La4TeSeS2 (P2/m); r2SCAN+rVV10; volume-normalised absorption cross-section of a small spherical particle in water over 400–700 nm: 29 μm²/μm³; volume-normalised absorption cross-section of a small spherical particle in water over 700–1350 nm: 13 μm²/μm³
Mg5Se4Te (#119); HSE06; calculated lowest direct bandgap: 2.98 eV; calculated band-gap energy (incl. SOC): 2.73 eV; calculated minimum direct band gap with spin-orbit coupling: 2.73 eV
CeO2PrTe (#107); r2SCAN shifted to the HSE06 gap; n_o(589 nm): 2.43; c-axis refractive index at 589 nm: 2.32
GeHf (#63); r2SCAN; reflectivity at 450 nm: 46 %; reflectivity at 550 nm: 51 %; reflectivity at 633 nm: 51 %; reflectivity at 650 nm: 51 %
Ge6Mg4Ni7 (#229); r2SCAN; C11: 224 GPa; C12: 69.5 GPa; C44: 77.9 GPa
KLiThS3 (Cmcm); r2SCAN+rVV10; V_zz(K): 0.141 ×10²¹ V/m²; K-site field-gradient asymmetry parameter: 0.41; K quadrupolar coupling magnitude: 0.205 MHz; highest pure quadrupole resonance frequency of potassium: 0.105 MHz; V_zz(Li): -0.053 ×10²¹ V/m²; Li-site field-gradient asymmetry parameter: 0.72
C8H18N12 (P-1); r2SCAN+rVV10 shifted to the HSE06 gap; zero-frequency electronic refractive index: 1.65; high-frequency dielectric constant ε_∞: 2.74; real part of the complex refractive index at 589 nm: 1.68; birefringence Δn at long wavelengths: 0.195; birefringence at 589 nm: 0.207; V_d: 47
CoLaMgY2 (#123); r2SCAN; spectral extent of optical hyperbolicity: 0.00 eV; mean imaginary part of the interband dielectric function from 800 to 2500 nm: 39